First-principles data

crystalline Si3Ge (P-4m2) with 7.5×10²⁰ cm⁻³ of B impurities at 2.08% Si-site occupancy, ordered alloy, periodic array of neutral dopants, site beside 4 Si, at the undoped r2SCAN lattice, site symmetry -42m, no spin-orbit coupling by TASK on r²SCAN geometries (remark: not checked against measurements; another form is close in energy, and other methods may prefer it) => energy of the conduction valley at 0.33 of the way from Γ to Z relative to the band edge (undoped host) 0.254 eV, change on doping in the energy of the conduction valley at 0.33 of the way from Γ to Z relative to the band edge 0.039 eV
an O vacancy holding one H in amorphous In2O3, charge +1, with H bonded to In at 1.85 Å, In at 1.89 Å, and 2.66 Å from the nearest O by r²SCAN (remark: a learned potential made the glass; this method's wavenumbers just missed their lab check) => maximum harmonic vibrational wavenumber of H 1570 cm^-1, Bader net charge on hydrogen -0.44 e